Relaxed structures from a DFT study of interstitial Ni in Al2SbAs (P-4m2)

They can include metastable forms and reference structures, such as a clean host or a free molecule. Learned potentials proposed many of the starting structures, and made any amorphous part.

A periodic cell (Al24As12NiSb12, charge +1, atomic moments summing to 0.9 μB), relaxed in r2SCAN+rVV10 with forces of up to 0.11 eV/Å left:
49
Lattice="-4.1789 -8.3578 -5.9181 4.1789 -8.3578 5.9181 -8.3578 4.1789 5.9181" pbc="T T T"
As -2.106 -10.465 -2.962
As -6.246 -6.288 -2.979
Al -2.1 -8.335 -1.659
Al -2.081 -4.269 -1.655
Al -2.102 -12.531 -1.575
Al -6.254 -8.325 -1.574
Al -6.221 -4.237 -1.599
Sb -4.183 -12.531 0.032
Sb -0.008 -12.523 -0.002
Sb -4.13 -8.308 0.034
Sb -0.055 -8.313 0.019
Sb -8.317 -4.204 -0.018
Sb -4.118 -4.221 0.036
Sb -0.023 -4.22 0.007
Ni -2.084 -6.179 0.413
Al -0.014 -14.645 1.537
Al -8.321 -2.103 1.539
Al -4.138 -10.441 1.625
Al -0.011 -10.447 1.609
Al -8.378 -6.275 1.589
Al -4.13 -2.091 1.623
Al -0.021 -2.101 1.605
Al -4.233 -6.262 1.728
Al 0.067 -6.264 1.701
As -10.438 -2.124 2.854
As -6.254 -2.108 2.934
As -2.062 -10.475 2.997
As 2.083 -10.479 2.965
As -6.244 -10.448 2.96
As -6.326 -6.266 3.02
As -2.074 -6.268 3.016
As -2.068 -2.077 3.008
Al -6.232 -12.551 4.304
Al -6.272 -8.38 4.339
Al -2.067 -8.395 4.347
Al 2.105 -8.401 4.339
Al -6.291 -4.143 4.34
Al -6.26 -0.039 4.308
Al -2.099 -4.157 4.364
Sb -4.17 -8.353 5.91
Sb 0.022 -8.369 5.937
Sb -4.206 -4.192 5.943
Sb -4.179 -0.011 5.927
Sb -8.323 4.142 5.896
Al -4.182 -6.287 7.526
Al -0.004 -6.279 7.529
Al -4.155 -2.095 7.519
As -2.093 -6.292 8.888
As -6.217 -2.104 8.933

A periodic cell (Al24As12NiSb12, charge +1, atomic moments summing to 0.9 μB), relaxed in r2SCAN+rVV10:
49
Lattice="-4.1789 -8.3578 -5.9181 4.1789 -8.3578 5.9181 -8.3578 4.1789 5.9181" pbc="T T T"
As -6.24 -6.279 -2.984
As -2.05 -6.271 -2.905
As -2.07 -10.442 -2.815
Al -6.273 -8.336 -1.61
Al -6.26 -4.206 -1.614
Al -2.067 -4.152 -1.582
Al -2.07 -12.563 -1.51
Al -2.082 -8.328 -1.508
Sb -4.192 -12.533 0.02
Sb -4.209 -8.345 0.023
Sb -12.46 -4.212 0.01
Sb -8.41 -4.21 -0.046
Sb -4.173 -4.185 -0.006
Sb 0.017 -8.336 0.059
Al 0.07 -14.638 1.631
Al -0.007 -10.45 1.624
Al -4.173 -10.439 1.591
Al -8.438 -6.258 1.641
Al -4.188 -6.256 1.603
Al -8.396 -2.098 1.566
Al -4.152 -2.093 1.569
Al 0.033 -6.249 1.651
Al 0.09 -2.086 1.674
As -6.299 -10.39 2.897
As -6.297 -6.257 2.942
As -6.276 -2.144 2.89
As -2.1 -10.452 2.977
As -2.09 -6.253 2.961
As 2.108 -6.266 3.019
As -2.074 -2.08 2.958
Al -6.282 -12.478 4.194
Al -6.297 -0.066 4.206
Al -2.068 -8.351 4.314
Al 2.127 -8.389 4.334
Al -6.28 -8.334 4.31
Al -6.295 -4.187 4.32
Al -2.086 -4.168 4.32
Ni -6.265 2.111 5.602
Sb -4.174 -8.362 5.888
Sb 0.027 -8.356 5.913
Sb -4.19 -4.154 5.895
Sb -8.3 0.03 5.931
Sb -4.244 0.048 5.876
Sb -8.322 -8.371 5.963
Al -4.208 -6.262 7.474
Al 0.026 -6.272 7.503
Al -4.241 -2.063 7.492
As -2.102 -6.28 8.834
As -6.257 -6.271 8.879

A periodic cell (Al24As12NiSb12), relaxed in r2SCAN+rVV10 with forces of up to 0.11 eV/Å left:
49
Lattice="-4.1789 -8.3578 -5.9181 4.1789 -8.3578 5.9181 -8.3578 4.1789 5.9181" pbc="T T T"
As -6.283 -6.275 -2.965
Al -2.132 -12.485 -1.671
Al -6.281 -8.358 -1.606
Al -2.111 -8.344 -1.621
Al -6.274 -4.179 -1.613
Al -2.105 -4.195 -1.618
Sb -0.091 -12.589 -0.006
Sb -4.178 -12.528 -0.009
Sb -8.359 -8.354 0.003
Sb -4.188 -8.365 -0.007
Sb -0.023 -8.36 -0.02
Sb -8.359 -4.178 -0.009
Sb -4.187 -4.18 -0.012
Al -0.025 -14.666 1.59
Al -4.197 -10.443 1.603
Al -0.026 -10.448 1.564
Al -8.351 -6.26 1.582
Al -4.203 -6.269 1.575
Al -0.017 -6.268 1.562
Al -8.347 -2.12 1.62
Al -4.194 -2.092 1.581
Al -0.027 -2.088 1.555
As -2.094 -10.449 2.945
As -10.464 -6.23 2.909
As -2.104 -6.237 2.924
As -10.463 -2.09 2.931
As -2.098 -2.078 2.938
As -6.259 -10.402 3.009
As -6.269 -6.267 2.956
As -6.258 -2.104 2.977
Al -2.078 -8.326 4.247
Al -6.27 -12.525 4.307
Al 2.063 -8.32 4.262
Al -6.262 -4.199 4.343
Al -2.086 -4.159 4.3
Al -6.263 0.001 4.309
Al -6.264 -8.299 4.387
Sb -4.086 -8.397 5.943
Sb -0.013 -8.367 5.887
Sb -4.144 -4.151 5.93
Sb -8.364 -0.006 5.892
Ni -6.277 -7.31 6.697
Al -4.155 -6.251 7.498
Al -0.004 -6.279 7.487
Al -4.152 -2.065 7.535
As -6.283 -2.058 8.839
As -6.267 -6.28 8.875
As -2.079 -6.268 8.871
Sb -4.208 -4.19 11.791

A periodic cell (Al24As12NiSb12), relaxed in r2SCAN+rVV10 with forces of up to 0.17 eV/Å left:
49
Lattice="-4.1789 -8.3578 -5.9181 4.1789 -8.3578 5.9181 -8.3578 4.1789 5.9181" pbc="T T T"
Sb -4.176 -8.366 -5.9
As -6.288 -6.287 -2.964
Al -2.055 -12.538 -1.595
Al -6.289 -8.378 -1.605
Al -2.081 -8.373 -1.621
Al -6.294 -4.188 -1.624
Al -2.062 -4.203 -1.602
Sb -4.178 -8.371 -0.026
Sb -8.385 -4.18 -0.03
Sb -4.186 -4.181 -0.043
Al -8.39 -6.292 1.537
Al -8.386 -2.074 1.544
Al -0.01 -14.643 1.611
Al -4.206 -10.453 1.574
Al -0.048 -10.464 1.584
Al -4.209 -6.272 1.554
Al -0.041 -6.282 1.566
Al -4.199 -2.101 1.565
Al -0.004 -2.098 1.599
As -6.291 -10.451 2.932
As -2.129 -10.452 2.945
As -10.446 -6.291 2.945
As -6.307 -6.285 2.899
As -2.126 -6.288 2.927
As -10.446 -2.098 2.946
As -6.301 -2.088 2.906
As -2.107 -2.099 2.935
As 2.018 -10.469 2.967
As 2.015 -6.265 2.963
Al -6.292 -4.186 4.232
Al -6.303 -12.538 4.286
Al -6.277 -8.356 4.282
Al -2.13 -8.362 4.306
Al -2.03 -4.195 4.268
Al -6.271 -0.012 4.28
Al 2.084 -8.369 4.362
Sb -4.175 -4.186 5.785
Sb -8.338 -8.385 5.921
Sb -0.034 -8.362 5.902
Sb -4.215 -8.308 5.913
Sb -8.331 -4.198 5.899
Sb 0.018 -4.198 5.907
Sb -4.204 -0.058 5.909
Sb -8.34 0.002 5.91
Al -0.017 -6.285 7.505
Al -4.206 -6.209 7.516
Al -4.207 -2.158 7.51
Ni -5.646 -4.177 7.939
As -2.106 -6.27 8.858

A periodic cell (Al24As12NiSb12, charge -1, atomic moments summing to 0.2 μB), relaxed in r2SCAN+rVV10 with forces of up to 0.13 eV/Å left:
49
Lattice="-4.1789 -8.3578 -5.9181 4.1789 -8.3578 5.9181 -8.3578 4.1789 5.9181" pbc="T T T"
As -6.253 -6.31 -2.955
Al -2.108 -4.212 -1.654
Al -2.146 -12.538 -1.648
Al -6.275 -8.382 -1.598
Al -2.094 -8.374 -1.627
Al -6.266 -4.223 -1.617
Sb -0.044 -12.597 -0.051
Sb -4.173 -8.357 -0.006
Sb -8.36 -4.204 -0.023
Sb -4.173 -4.183 -0.011
Sb -0.018 -0.076 -0.002
Sb -4.181 -12.553 0.101
Al -0.013 -6.296 1.51
Al -0.018 -14.679 1.56
Al -0.021 -10.514 1.56
Al -4.185 -10.416 1.615
Al -8.366 -6.277 1.59
Al -4.189 -6.262 1.588
Al -0.014 -2.17 1.61
Al -8.367 -2.121 1.584
Al -4.192 -2.09 1.584
As -2.085 -10.504 2.948
As 2.071 -6.367 2.939
As -10.452 -6.27 2.941
As -6.274 -6.298 2.948
As -10.466 -2.124 2.927
As -6.275 -2.129 2.945
As -6.285 -10.476 2.951
As -2.093 -6.356 2.951
As -2.11 -2.092 2.952
Ni -0.006 -5.378 3.74
Al -6.29 -12.569 4.308
Al -6.276 -8.389 4.309
Al -2.102 -8.423 4.302
Al 2.089 -8.443 4.288
Al -6.261 -4.215 4.311
Al -2.05 -4.181 4.282
Al -6.274 -0.033 4.29
Sb -4.181 -8.387 5.91
Sb -0.002 -8.372 5.894
Sb -8.363 -4.238 5.895
Sb -4.149 -4.196 5.891
Sb -8.375 -0.027 5.861
Sb -4.196 -0.013 5.914
Al -4.178 -6.287 7.488
Al 0.003 -6.318 7.539
Al -4.192 -2.106 7.5
As -6.283 -6.319 8.826
As -2.1 -6.302 8.866

A periodic cell (Al24As12NiSb12, charge -1, atomic moments summing to 0.3 μB), relaxed in r2SCAN+rVV10 with forces of up to 0.18 eV/Å left:
49
Lattice="-4.1789 -8.3578 -5.9181 4.1789 -8.3578 5.9181 -8.3578 4.1789 5.9181" pbc="T T T"
As -2.19 -10.357 -2.951
As -6.284 -6.268 -2.977
Al -2.075 -12.436 -1.637
Al -6.27 -8.362 -1.641
Al -2.122 -8.301 -1.589
Al -6.342 -4.205 -1.561
Al -2.088 -4.162 -1.631
Sb -4.164 -12.529 -0.019
Sb 0.01 -12.526 0.045
Sb -4.208 -8.337 0.009
Sb -4.18 -4.162 -0.046
Sb -8.372 -4.434 0.122
Al -8.38 -2.215 1.538
Al -0.008 -14.626 1.596
Al -4.215 -10.439 1.593
Al -0.024 -10.425 1.589
Al -4.139 -6.224 1.571
Al 0.037 -6.242 1.577
Al -4.2 -2.092 1.572
Al -0.044 -2.054 1.557
Al -8.362 -6.674 1.86
As -2.054 -6.276 2.935
As -10.445 -2.073 2.946
As -6.298 -2.086 2.922
As -2.112 -2.108 2.936
As -6.285 -10.487 2.984
As -2.118 -10.472 2.964
As -6.179 -6.2 2.961
Ni -8.368 -9.078 3.431
Al -2.097 -8.372 4.304
Al 2.096 -8.353 4.285
Al -6.281 -8.278 4.272
Al -2.079 -4.197 4.302
Al -6.262 -4.137 4.305
Al -6.286 0.004 4.261
Al -6.217 -12.576 4.351
Sb -4.191 -0.078 5.823
Sb -4.198 -8.453 5.889
Sb 0.007 -8.36 5.892
Sb -4.173 -4.265 5.894
Sb -8.359 -4.159 5.902
Sb -8.356 0.022 5.893
Al -4.159 -2.152 7.411
Al -4.189 -6.351 7.481
Al -0.01 -6.27 7.484
As -2.101 -6.27 8.843
As -6.271 -6.267 8.851
As -6.235 -2.089 8.865
Sb -4.184 -4.153 11.804

A periodic cell (Al24As12NiSb12, charge -1, atomic moments summing to 0.3 μB), relaxed in r2SCAN+rVV10:
49
Lattice="-4.1789 -8.3578 -5.9181 4.1789 -8.3578 5.9181 -8.3578 4.1789 5.9181" pbc="T T T"
As -2.097 -10.42 -2.958
As -6.306 -6.264 -2.978
As -2.115 -6.301 -2.961
Al -2.081 -12.505 -1.595
Al -6.326 -8.35 -1.613
Al -6.263 -4.192 -1.586
Al -2.059 -4.214 -1.597
Al -2.088 -8.361 -1.478
Sb -8.396 -4.184 -0.077
Sb -0.001 -12.528 0.012
Sb -4.24 -8.358 -0.009
Sb -4.162 -4.186 0.002
Sb 0.001 -0.012 0.003
Sb -0.036 -8.344 0.144
Al -0.025 -14.633 1.594
Al -4.204 -10.458 1.576
Al 0.008 -10.468 1.646
Al -8.275 -6.256 1.614
Al -4.134 -6.287 1.593
Al -8.287 -2.102 1.607
Al -4.135 -2.066 1.574
Al -0.004 -2.094 1.609
Al 0.026 -6.236 1.665
Ni -9.08 -4.176 2.481
As -6.324 -10.476 2.884
As -6.202 -6.373 2.934
As -6.205 -1.981 2.912
As -2.114 -10.465 2.96
As -2.08 -6.259 2.988
As -2.088 -2.093 2.966
Al -6.869 -4.172 3.902
Al -6.309 -12.543 4.256
Al -6.288 -8.429 4.289
Al -2.122 -8.369 4.32
Al 2.098 -8.354 4.309
Al -6.285 0.067 4.28
Al -2.226 -4.171 4.366
Sb -4.49 -4.169 5.723
Sb -4.222 -8.393 5.907
Sb -0.001 -8.351 5.886
Sb -0.047 -4.17 5.875
Sb -8.341 -0.01 5.928
Sb -4.228 0.041 5.907
Al -4.246 -6.206 7.387
Al -4.231 -2.14 7.391
Al -0.033 -6.253 7.479
As -2.155 -6.245 8.79
As -6.251 -6.288 8.894
As -6.229 -2.068 8.896

A periodic cell (Al24As12NiSb12, charge -1, atomic moments summing to 0.2 μB), relaxed in r2SCAN+rVV10 with forces of up to 0.19 eV/Å left:
49
Lattice="-4.1789 -8.3578 -5.9181 4.1789 -8.3578 5.9181 -8.3578 4.1789 5.9181" pbc="T T T"
Ni -2.893 -8.355 -3.854
As -6.293 -6.261 -2.961
Al -2.096 -12.544 -1.597
Al -6.237 -8.36 -1.629
Al -2.103 -8.352 -1.558
Al -6.295 -4.178 -1.6
Al -2.107 -4.167 -1.593
Sb -0.006 -12.584 0.02
Sb -4.185 -12.526 -0.001
Sb -8.336 -8.357 -0.024
Sb -4.188 -8.349 0.029
Sb -8.383 -4.177 0.018
Sb -4.197 -4.186 0.002
Sb -0.003 -4.134 0.013
Al -0.016 -14.69 1.622
Al -0.005 -10.466 1.579
Al -4.177 -10.441 1.603
Al -8.314 -6.284 1.593
Al -4.17 -6.262 1.619
Al 0.006 -6.246 1.579
Al -8.324 -2.075 1.603
Al -4.176 -2.101 1.602
Al -0.004 -2.026 1.613
As 2.078 -10.464 2.944
As -2.083 -10.451 2.957
As -6.264 -10.438 2.951
As -10.372 -6.267 2.97
As -6.248 -6.268 2.977
As -2.07 -6.265 2.958
As -10.38 -2.083 2.973
As -6.25 -2.087 2.968
As -2.094 -2.1 2.954
Al -6.257 -12.542 4.274
Al -6.28 -8.362 4.324
Al -2.089 -8.357 4.304
Al 2.007 -8.356 4.259
Al -6.264 -4.175 4.32
Al -2.097 -4.178 4.314
Al -6.274 0.002 4.322
Sb -4.176 -8.36 5.907
Sb -0.013 -8.363 5.928
Sb -8.348 -4.177 5.926
Sb -4.179 -4.177 5.928
Al -4.187 -6.277 7.511
Al -0.008 -6.263 7.506
Al -4.176 -2.074 7.508
As -2.092 -6.286 8.859
As -6.269 -2.071 8.863
Sb -4.215 -4.178 11.708

A periodic cell (Al24As12NiSb12, charge +1, atomic moments summing to 0.9 μB), relaxed in r2SCAN+rVV10:
49
Lattice="-4.1789 -8.3578 -5.9181 4.1789 -8.3578 5.9181 -8.3578 4.1789 5.9181" pbc="T T T"
As -2.068 -10.457 -2.916
As -6.297 -6.254 -2.934
As -2.076 -6.259 -2.867
Al -2.048 -12.583 -1.605
Al -6.273 -8.357 -1.599
Al -2.071 -8.382 -1.55
Al -6.289 -4.141 -1.601
Al -2.1 -4.148 -1.533
Sb -4.185 -8.347 -0.007
Sb -4.218 -4.174 0.023
Sb 0.003 -4.167 0.037
Sb -12.493 -4.139 0.025
Sb -8.427 -4.129 -0.014
Al -4.145 -10.455 1.538
Al 0.06 -10.459 1.616
Al -8.398 -6.254 1.584
Al -4.184 -6.272 1.594
Al -0.009 -6.278 1.607
Al -4.176 -2.079 1.595
Al 0.036 -2.081 1.632
Al 0.011 -14.619 1.702
Al -8.369 -2.074 1.669
As -6.273 -10.462 2.848
As -2.07 -10.458 2.92
As -6.292 -6.262 2.927
As 2.118 -10.44 3.004
As -2.099 -6.282 2.963
As -6.263 -2.083 2.971
As -2.08 -2.077 2.952
Al -6.298 -12.517 4.227
Al -6.27 -8.393 4.217
Al -2.081 -8.389 4.297
Al 2.105 -8.322 4.33
Al -6.273 -4.188 4.31
Al -2.064 -4.18 4.298
Al -6.294 0.011 4.321
Sb -8.29 -8.404 5.93
Sb -4.217 -8.392 5.889
Sb 0.001 -8.358 5.913
Sb -8.331 -4.195 5.94
Sb -4.167 -4.199 5.877
Sb 0.033 -4.192 5.89
Sb -4.194 0.026 5.892
Ni -6.27 -10.448 5.991
Al -4.206 -2.093 7.441
Al -4.21 -6.273 7.496
Al -0.009 -6.266 7.495
As -2.11 -6.282 8.845
As -6.252 -2.1 8.853

A periodic cell (Al48As24NiSb24, charge +2, atomic moments summing to 1.6 μB), relaxed in r2SCAN+rVV10:
97
Lattice="0 8.3578 11.8363 8.3578 -12.5367 0 8.3578 12.5367 0" pbc="T T T"
Sb 8.379 -8.373 0.002
Sb 8.352 -0.01 -0.001
Sb 12.543 -0.012 0.001
Ni 2.097 2.09 0.036
Sb 4.163 4.163 0.003
Sb 8.353 4.194 0.006
Sb 12.545 4.193 0.009
Al 8.27 -10.447 1.646
Al 8.376 -6.257 1.623
Al 4.163 -2.096 1.623
Al 8.359 -2.106 1.591
Al 12.537 -2.107 1.592
Al 4.269 2.087 1.647
Al 8.378 2.089 1.586
Al 12.518 2.088 1.587
Al 4.162 6.28 1.623
Al 8.358 6.289 1.599
Al 12.538 6.289 1.6
Al 8.376 10.441 1.619
As 6.268 -2.083 2.949
As 2.089 2.091 2.892
As 6.27 10.454 2.949
As 6.275 -6.268 2.956
As 10.447 -6.248 2.978
As 10.447 -2.083 2.95
As 6.317 2.084 2.997
As 10.447 2.089 2.963
As 14.579 2.085 2.996
As 6.263 6.269 2.955
As 10.447 6.262 2.955
As 10.447 10.43 2.974
Al 6.271 -4.171 4.317
Al 10.449 -4.15 4.332
Al 2.091 -0.021 4.304
Al 6.278 -0.025 4.344
Al 10.449 -0.003 4.318
Al 14.616 -0.024 4.343
Al 2.089 4.202 4.311
Al 6.275 4.198 4.334
Al 10.447 4.18 4.322
Al 14.619 4.197 4.334
Al 10.447 8.332 4.331
Al 6.265 8.365 4.317
Sb 8.361 -4.17 5.92
Sb 4.173 0.015 5.905
Sb 8.375 -0.004 5.929
Sb 12.522 -0.007 5.931
Sb 4.176 4.166 5.906
Sb 8.362 4.19 5.919
Sb 12.533 4.189 5.92
Sb 8.352 8.349 5.909
Sb 12.543 8.347 5.908
Sb 4.177 8.367 5.923
Sb 8.366 12.554 5.902
Sb 8.36 16.701 5.906
Al 8.343 -6.272 7.49
Al 8.334 -2.089 7.525
Al 4.178 2.088 7.519
Al 8.341 2.098 7.498
Al 12.556 2.096 7.499
Al 4.192 6.265 7.492
Al 8.357 6.274 7.518
Al 12.537 6.274 7.518
Al 4.205 10.447 7.527
Al 8.388 10.45 7.483
Al 12.512 10.447 7.484
Al 8.36 14.625 7.518
As 10.448 2.133 8.842
As 2.088 6.225 8.838
As 6.244 -2.084 8.854
As 10.447 -2.09 8.932
As 6.271 2.087 8.882
As 6.261 6.27 8.879
As 10.447 6.274 8.875
As 14.632 6.27 8.879
As 6.297 10.452 8.852
As 10.449 10.452 8.875
As 6.267 14.623 8.882
As 10.447 14.625 8.875
Al 6.255 -0.016 10.217
Al 10.449 0.08 10.188
Al 2.091 4.161 10.248
Al 6.266 4.18 10.239
Al 10.446 4.2 10.245
Al 14.627 4.179 10.239
Al 2.089 8.277 10.186
Al 6.282 8.378 10.209
Al 10.448 8.36 10.229
Al 14.611 8.379 10.21
Al 6.284 12.518 10.216
Al 10.449 12.54 10.236
Sb 4.183 4.199 11.832
Sb 8.355 4.159 11.828
Sb 12.539 4.159 11.826
Sb 0.018 8.377 11.833
Sb 4.161 8.374 11.833
Sb 8.356 16.735 11.829

A periodic cell (Al48As24NiSb24), relaxed in r2SCAN+rVV10:
97
Lattice="0 8.3578 11.8363 8.3578 -12.5367 0 8.3578 12.5367 0" pbc="T T T"
Sb 4.181 -4.179 0.003
Sb 8.362 -4.193 0.003
Sb 4.182 -0.003 0.008
Sb 8.362 -0.012 0.005
Sb 8.358 8.344 0.003
Sb 8.357 12.524 0.008
Sb 4.183 4.189 0.103
Al 8.373 -10.449 1.588
Al 8.368 -6.293 1.584
Al 4.182 -2.095 1.608
Al 8.362 -2.101 1.597
Al 12.54 -2.08 1.6
Al 4.183 2.065 1.639
Al 8.35 2.088 1.587
Al 12.54 2.094 1.589
Al 8.353 6.244 1.584
Al 4.182 6.336 1.609
Al 12.54 6.27 1.6
Al 8.357 10.434 1.599
As 10.443 2.098 2.941
As 14.636 2.097 2.942
As 6.278 -6.273 2.954
As 10.449 -6.271 2.96
As 6.276 -2.098 2.966
As 10.449 -2.096 2.96
As 2.085 2.073 2.978
As 6.279 2.074 2.978
As 6.272 6.266 2.96
As 10.442 6.264 2.953
As 6.27 10.44 2.961
As 10.444 10.439 2.965
Al 6.277 -4.188 4.326
Al 10.447 -4.183 4.327
Al 2.087 -0.015 4.335
Al 6.276 -0.014 4.335
Al 10.45 0.008 4.297
Al 14.626 0.008 4.299
Al 2.094 4.174 4.322
Al 6.269 4.174 4.323
Al 10.448 4.178 4.317
Al 14.63 4.177 4.318
Al 10.442 8.349 4.326
Al 6.272 8.353 4.328
Sb 8.361 -8.352 5.913
Sb 8.365 -4.167 5.933
Sb 4.182 -0.012 5.923
Sb 8.376 0.022 5.913
Sb 12.538 0.014 5.883
Sb 4.181 4.169 5.917
Sb 8.361 4.185 5.913
Sb 12.539 4.172 5.911
Sb 4.181 8.33 5.913
Sb 12.539 8.346 5.913
Sb 8.355 8.37 5.933
Sb 8.345 12.559 5.912
Al 8.362 -6.268 7.516
Al 8.351 -2.056 7.508
Al 4.182 2.08 7.516
Al 8.361 2.104 7.518
Al 12.539 2.08 7.513
Al 4.181 6.252 7.521
Al 8.36 6.268 7.516
Al 12.54 6.261 7.509
Al 4.18 10.449 7.45
Al 12.539 10.434 7.515
Al 8.37 10.481 7.506
Al 8.362 14.641 7.518
As 10.438 -2.159 8.874
As 6.271 -2.091 8.88
As 6.271 2.076 8.879
As 10.451 2.107 8.873
As 2.092 6.237 8.88
As 6.27 6.238 8.879
As 10.45 6.274 8.874
As 14.629 6.273 8.873
As 6.279 10.381 8.873
As 10.448 10.445 8.881
As 6.27 14.641 8.871
As 10.451 14.613 8.879
Ni 4.171 11.208 9.739
Al 6.285 -0.007 10.249
Al 10.5 0.009 10.214
Al 2.09 4.157 10.246
Al 6.272 4.157 10.246
Al 10.442 4.188 10.235
Al 14.636 4.186 10.233
Al 10.447 8.356 10.241
Al 14.631 8.355 10.241
Al 6.22 12.543 10.212
Al 10.436 12.53 10.249
Al 2.088 8.31 10.253
Al 6.273 8.311 10.251
Sb 8.404 -0.018 11.81
Sb 12.54 4.208 11.818
Sb 12.539 8.36 11.832
Sb 8.318 12.519 11.81
Sb 12.54 12.543 11.832

A periodic cell (Al48As24NiSb24, charge +1, atomic moments summing to 0.7 μB), relaxed in r2SCAN+rVV10:
97
Lattice="0 8.3578 11.8363 8.3578 -12.5367 0 8.3578 12.5367 0" pbc="T T T"
Sb 8.37 -4.205 0.003
Sb 12.536 -4.184 0.008
Sb 8.364 -0.001 0.004
Sb 12.515 -0.001 0.024
Sb 8.366 4.202 0
Sb 12.539 4.182 0.002
Al 8.36 -6.304 1.594
Al 4.242 -2.098 1.577
Al 8.379 -2.101 1.592
Al 12.53 -2.101 1.604
Al 4.241 2.095 1.576
Al 8.378 2.1 1.591
Al 12.529 2.102 1.6
Al 4.185 6.263 1.6
Al 8.359 6.301 1.592
Al 12.543 6.268 1.6
Al 8.336 -10.456 1.667
Al 8.34 10.454 1.671
Ni 1.326 -0.002 2.018
As 6.274 -6.272 2.958
As 10.447 -6.287 2.955
As 6.299 -2.09 2.962
As 10.451 -2.094 2.967
As 2.154 2.092 2.954
As 6.299 2.087 2.96
As 10.451 2.093 2.965
As 14.603 2.088 2.98
As 6.275 6.27 2.957
As 10.445 6.284 2.953
As 10.516 10.444 2.961
As 6.248 10.45 2.982
Al 6.276 -4.182 4.317
Al 10.446 -4.189 4.322
Al 6.288 -0.001 4.319
Al 10.453 0 4.327
Al 14.63 0.002 4.338
Al 6.283 4.178 4.315
Al 10.445 4.186 4.323
Al 14.612 4.187 4.327
Al 6.259 8.349 4.326
Al 2.086 -0.003 4.405
Al 2.069 4.197 4.365
Al 10.422 8.334 4.363
Sb 8.359 -4.184 5.915
Sb 4.21 0.008 5.927
Sb 8.367 0 5.921
Sb 12.54 0.012 5.923
Sb 4.192 4.16 5.905
Sb 8.362 4.179 5.92
Sb 12.531 4.177 5.923
Sb 16.692 4.167 5.929
Sb 4.176 8.352 5.917
Sb 8.336 8.368 5.933
Sb 12.542 8.366 5.91
Sb 8.344 12.538 5.952
Al 8.366 -6.266 7.508
Al 8.366 -2.095 7.504
Al 4.191 2.093 7.531
Al 8.366 2.088 7.515
Al 12.539 2.092 7.527
Al 4.2 6.256 7.497
Al 8.366 6.265 7.517
Al 12.531 6.27 7.507
Al 8.363 10.447 7.54
Al 12.54 10.448 7.515
Al 4.198 10.451 7.5
Al 8.361 14.631 7.541
As 6.278 -2.092 8.875
As 10.463 -2.081 8.852
As 6.283 2.083 8.885
As 10.448 2.085 8.885
As 2.108 6.253 8.851
As 6.277 6.261 8.876
As 10.452 6.268 8.879
As 14.629 6.267 8.869
As 6.271 10.448 8.884
As 10.458 10.449 8.884
As 6.271 14.637 8.89
As 10.455 14.633 8.888
Al 6.267 -0.008 10.246
Al 10.463 -0.01 10.238
Al 2.107 4.189 10.244
Al 6.284 4.172 10.24
Al 10.454 4.175 10.241
Al 2.151 8.355 10.172
Al 6.285 8.353 10.233
Al 10.443 8.356 10.239
Al 14.543 8.353 10.214
Al 6.278 12.542 10.241
Al 10.454 12.541 10.244
Al 14.62 4.188 10.251
Sb 8.373 -4.178 11.722
Sb 8.369 -0.057 11.83
Sb 4.196 4.168 11.833
Sb 4.19 8.356 11.83
Sb 4.192 12.542 11.831
Sb 8.368 16.774 11.831

A periodic cell (Al24As12NiSb12, charge +2, atomic moments summing to 1.3 μB), relaxed in r2SCAN+rVV10:
49
Lattice="-4.1789 -8.3578 -5.9181 4.1789 -8.3578 5.9181 -8.3578 4.1789 5.9181" pbc="T T T"
As -6.266 -6.255 -2.95
Al -2.162 -8.343 -1.693
Al -2.151 -4.159 -1.661
Al -2.11 -12.527 -1.595
Al -6.249 -8.336 -1.604
Al -6.256 -4.167 -1.602
Sb -0.08 -8.436 -0.057
Sb -0.044 -4.088 -0.053
Sb -4.176 -12.535 0.014
Sb -8.332 -8.343 0.021
Sb -4.166 -8.35 0.012
Sb -8.348 -4.167 -0.019
Sb -4.176 -4.162 0.013
Al -8.397 -2.062 1.542
Al -0.035 -14.613 1.577
Al -4.172 -10.446 1.591
Al -4.138 -6.254 1.579
Al 0.086 -6.265 1.59
Al -8.336 -6.235 1.581
Al -4.106 -2.077 1.597
Al 0.006 -10.487 1.667
Al 0.022 -2.034 1.661
As -10.42 -6.28 2.943
As -6.247 -6.259 2.931
As -2.035 -6.267 2.921
As -10.472 -2.065 2.91
As -6.3 -2.059 2.92
As -6.251 -10.429 2.955
As -2.09 -10.436 2.966
As -2.067 -2.091 2.995
Al -6.256 -12.511 4.311
Al -6.254 -8.341 4.305
Al -2.06 -8.344 4.307
Al 2.07 -8.349 4.333
Al -6.196 -4.202 4.296
Al -2.058 -4.2 4.314
Al -6.19 0.076 4.301
Ni -7.45 -2.101 5.033
Sb -8.355 -8.333 5.881
Sb -4.166 -8.329 5.886
Sb -0.003 -8.347 5.941
Sb -4.156 -4.171 5.924
Al -4.176 -6.269 7.5
Al 0.014 -6.258 7.518
Al -4.154 -2.083 7.52
As -6.254 -6.236 8.865
As -2.092 -6.232 8.855
As -6.231 -2.085 8.887
Sb -4.175 -4.181 11.807
